{"compound": "Hf₂O₈SnZr", "space_group": "Fmm2, orthorhombic", "method": "DFT-r2SCAN", "lattice constant a [Å]": 7.160, "lattice constant b [Å]": 7.160, "lattice constant c [Å]": 10.49}
{"compound": "Ga₃Ge₄Te₄Tl", "space_group": "Cm, monoclinic", "system": "sheet, 1 layer", "method": "revPBE+D3(BJ)", "calculated smallest direct gap [eV]": 0.483}
{"compound": "Bi₅SbSeTe₈", "space_group": "P1, triclinic", "method": "HSE06@PBE", "calculated widest gap near the Fermi level [eV]": 0.516, "calculated gap between filled and empty levels [eV]": 0.516}
{"compound": "Na₃S₄Se₂Y₃", "space_group": "P1̄, triclinic", "method": "SevenNet-0 (machine-learned potential)", "transverse speed of sound in a polycrystal [km/s]": 2.511, "elastic Debye temperature [K]": 288.1}
{"compound": "cubic SrTiO3", "space_group": "Pm-3m", "system": "neutral Ti vacancy, 40-atom cell", "method": "DFT-r2SCAN", "remark": "doubtful: the moment doesn't fit the electron count, so bands are partly filled on this k-mesh", "net spin moment of the cell [μB]": 3.333, "largest spin moment on one atom [μB]": 0.404}
{"compound": "GaInSSe", "space_group": "P6₃mc, hexagonal", "system": "sheet, 2 layers", "method": "PBE+D3(BJ)", "mean distance to the nearest neighbour [Å]": 2.513, "height between the outermost atoms [Å]": 13.16, "mean spacing of the layers [Å]": 8.113}
{"compound": "MoS₂Se₂V", "space_group": "P6̄m2, hexagonal", "system": "Cl(S), 12.5% Cl", "method": "PBE+D3(BJ)", "lattice constant a [Å]": 3.209, "lattice constant c [Å]": 12.17, "mean distance from the doped site to its 3 nearest neighbours [Å]": 2.443, "change in volume per atom [%]": 0.783}
{"compound": "MoS₂", "system": "sheet", "method": "DFT-PBE", "ionization energy [eV]": 6.0}